DFT results

Formula & Symmetry & Case & Theory & Remark & Result \\
\hline
reaction Mo(NH3)(Cp)* → Mo(NH3)* + (Cp)* on Mo/N-terminated β-Mo2N(001) & - & - & rev-vdW-DF2 & DFT didn't follow the whole path & Mo-C distance in the transition state (breaking bond) 3.54 Å; magnitude of the transition state's imaginary frequency (rigid slab) 10 cm-1; net Bader charge on the adsorbate in the transition state -0.55 e; zero-point correction to the forward barrier -0.10 eV \\
clean TiN(100) surface & - & full inhibitor layer of trichloro(propyl)silane (bound by Si(nPr)Cl3 → SiC3H7Cl2* + Cl*), A = 1.78 nm², θ = 1.7 molecules nm⁻² & rev-vdW-DF2//r2SCAN+rVV10 & r2SCAN+rVV10 missed its lab check on layers' densities and losses; its electronic state is in doubt & mean reaction energy per molecule -2.08 eV; reaction energy of putting back the most weakly held molecule -1.97 eV \\
gas-phase reaction ZnBr2 + H2S → ZnBr(SH) + HBr & - & - & CCSD(T)//PBE0-D3(BJ) & not checked against measurements; the saddle lies below the separated products; the barrier from the reactants' complex may be much higher & activation enthalpy at 298 K (one step, from separated reactants) 41.5 kJ/mol \\
wz-AlN with a cation-site Gd concentration of 16.7% & - & (0001) film, equibiaxial strain -2%, one SQS realization, cell contents Al40Gd8N48 & DFT (PBEsol) & the same calculation in r2SCAN+rVV10 missed its lab check & optical permittivity perpendicular to c 5.28; optical permittivity along c 5.45 \\
otherwise H-passivated 4H-SiC(0001) surface with bilayer-high steps & - & reaction C2H4(g) → C2H4* (addition to dangling bonds; one C atom bonds to the bare site) at a bare C atom at a step's edge, H bonded to a neighbouring C, A = 2.62 nm² per cell & transition-state theory on rev-vdW-DF2//r2SCAN+rVV10 & r2SCAN+rVV10 missed its lab check on barriers & log10 of the rate of crossing the barrier in s⁻¹ (from the gas at 1 Torr, per free site, 1100 °C) 1.8; log10 of the rate of crossing the barrier in s⁻¹ (from the gas at 1 Torr, per free site, 1350 °C) 2.0; log10 of the rate of crossing the barrier in s⁻¹ (from the gas at 1 Torr, per free site, 1600 °C) 2.1 \\
diamond cubic Si & Fd-3m & Al on Si's site next to In on Si's site, charge -1, spin 1/2, about C3v symmetry, nucleus: Si with 4 Si at 2.35 to 2.36 Å, 3.68 Å from the atom with the most spin, mean of 3 alike & DD-PBE0 on HSE06 geometries & - & net spin on the atom (in its Voronoi cell) 0.028 electrons \\
CH3CCCCH adsorbed on Mo(110) & - & - & RPBE//rev-vdW-DF2 & the same calculation in rev-vdW-DF2 missed its lab check on binding energies & harmonic free energy of adsorption at 10 Pa (200 °C) -2.78 eV; harmonic free energy of adsorption at 10 Pa (300 °C) -2.48 eV; harmonic free energy of adsorption at 10 Pa (400 °C) -2.18 eV \\
amorphous SiBCN (hydrogen content 8 at.%, cell composition Si$_{28}$B$_{24}$N$_{54}$C$_{8}$H$_{10}$) & - & reaction Si-C + NH3 → Si-NH2 + H-C of one molecule with one Si-C bond, at one 1.93 Å bond picked for a low transition state, with the attacked Si bonded to 3 N and 1 C, and the leaving C to 2 B and 2 Si at angles of 95°, 112° and 129° to the bond & rev-vdW-DF2 on r2SCAN+rVV10 geometries & the same calculation in r2SCAN+rVV10 missed its lab check on reaction energies; the glass is a bond-switching model; this glass's gap and easiest reactions may be those of defects & reaction energy (from the free gas and the empty glass, negative if favourable) -0.23 eV \\
low-density amorphous InGaZnO4 (5.53 g/cm³) & - & Zn atom (bonded to 4 O; 2.66 Å from the defect) at an O vacancy (charge +2; the missing O was bonded to 1 In and 3 Zn; nearest metals Zn at 2.1 Å, In at 2.2 Å, Zn at 2.7 Å, Zn at 2.8 Å and Ga at 3.3 Å) & DFT (r2SCAN) & not checked against measurements; a learned potential made the glass; without the cell's charged background, about 0.2 eV higher per unit of positive charge; with the core hole its sign may differ & initial-state Zn 1s binding-energy shift (relative to its element's mean in the defect-free film) 0.50 eV; initial-state Zn 1s binding-energy shift (relative to the same atom without the defect) 0.54 eV \\
reaction IrCp(CO)2* → IrCp(CO)* + CO* on Ir(111) & - & - & rev-vdW-DF2 & this method missed its lab check & activation barrier from the adsorbed reactant 0.32 eV; energy of the transition state relative to the gas-phase reactant -3.23 eV \\
amorphous In-Ga-Zn oxide (In:Ga:Zn = 2:1:1) & - & O atom (bonded to 3 In and 1 Zn; 3.67 Å from the defect) at interstitial H (charge +1; as a hydroxyl; nearest metals Zn at 2.5 Å, Ga at 2.5 Å, In at 2.6 Å, Ga at 2.7 Å and In at 2.8 Å) & DFT (r2SCAN) & such values missed their lab check; a learned potential made the glass & quadrupole coupling C_Q of ¹⁷O -1.77 MHz; field-gradient asymmetry η 0.52 \\
β-Ga2O3 & - & Mg at the Ga position, minimum-energy configuration at every charge state & hybrid DFT (HSE06) & the supercell may bias an open shell's anisotropy; not checked against measurements & slope of the formation energy with tensile biaxial strain in the (001) plane (charge +1, Fermi level at the valence band top) -151 meV/%; slope of the formation energy with tensile strain under uniaxial stress along [100] (charge +1, Fermi level at the valence band top) -59 meV/% \\